Calculated properties

At the r2SCAN+rVV10 level, orthorhombic K2GeAs2 in No. 72 shows a computed band gap of 1.09 eV.
At the hybrid DFT (HSE06) level, tetragonal KCuZnTe2 in No. 119 shows a computed band gap of 1.96 eV.
According to r2SCAN+rVV10, alpha-SrCN2 in Pnma has a computed band gap of 3.97 eV.
At the DFT (r2SCAN) level, Na2ZnSi2O6 in Fdd2 shows a computed band gap of 4.61 eV.
At the DFT (r2SCAN) level, tetragonal Ba2HBr2F in No. 129 shows a computed band gap of 3.98 eV.
According to hybrid DFT (HSE06), AgInTeSe in Cc has a computed band gap of 0.92 eV.
At the hybrid DFT (HSE06) level, BaSiO3 in P-1 shows a computed band gap of 5.94 eV.
According to DFT (r2SCAN), orthorhombic YCo2Zn10 in No. 69 has a computed band gap of 0.00 eV.